r²SCAN-L predicts that ZrIrRhIn (I-4m2) has a DOS near E$_{F}$ (about ±0.2 eV) of 0.280 states/eV per atom and a Fermi velocity averaged over the Fermi surface of 6.871 10⁵ m/s.

LDA predicts that VSi (P2$_{1}$3) has a DOS near E$_{F}$ (about ±0.2 eV) of 0.511 states/eV per atom.

r²SCAN+rVV10 predicts that TaCrMn (Imma) has a DOS near E$_{F}$ (about ±0.2 eV) of 0.868 states/eV per atom, a spin polarisation of the electronic states near the Fermi level of 34.87 % and a largest local spin magnetic moment μ$_{spin}$ of 2.053 μ_B.

r²SCAN predicts that Y$_{3}$Zn$_{2}$Ga (P-3m1) has a DOS near E$_{F}$ (about ±0.2 eV) of 0.731 states/eV per atom, an intraband plasma frequency ω$_{p}$ (isotropic average) of 3.622 eV, a Drude ħω_p (ab-plane component) of 3.715 eV, a ħω_p,c of 3.427 eV, a ρ$_{0λ}$ averaged over transport directions of 15.78 10⁻¹⁶ Ω m² and a bulk resistivity × MFP, basal plane of 15.27 10⁻¹⁶ Ω m².